PBEsol gives CdSb₁₁Si₄Ti₈ [Imm2, #44] a density of states within about 0.4 eV of the Fermi level of 0.468 states/eV per atom.

GLLB-SC gives As₃Ca₃Mg₆P₂Sb [P31m, #157] an electron effective mass of 0.41 electron masses.

TM gives Hg-site Tl (TlHg) in HgMg₂Se₃ [Cc, #9] (1 in 6) (remark: doubtful: the moment doesn't fit the electron count, so bands are partly filled on this k-mesh) a computed widest gap near the Fermi level of 1.013 eV and a computed gap between filled and empty levels of 0.000 eV.

PBEsol gives the (100) surface of SrAu2Ag2 [I4/mmm] (4.1 Å film) a surface energy of 0.9 J/m².

LDA predicts that a neutral P-on-S antisite (PS) in P₃SZr₄ [R-3m, #166] (32-atom cell, from the pure elements) (remark: doubtful: it includes the strain energy of another functional's geometry) has a formation energy of 0.7 eV.

r2SCAN+D3(BJ) predicts that Ge-site Zn (ZnGe) in AgBaGe₂Mg [I-4m2, #119] (1 in 18) has a density of states within about 0.4 eV of the Fermi level of 0.269 states/eV per atom.

r2SCAN gives Sc-site Y (YSc) in hexagonal delafossite CuO₂Sc (1 in 8) a lattice constant a of 3.258 Å, a lattice constant c of 11.34 Å, a mean distance from the doped site to its 6 nearest neighbours of 2.232 Å and a change in volume per atom of 2.529 %.

PBEsol predicts that Cd₂MgS₄Zn [R3m, #160] has a lowest optical phonon at the zone centre (negative if imaginary) of 35.42 cm⁻¹.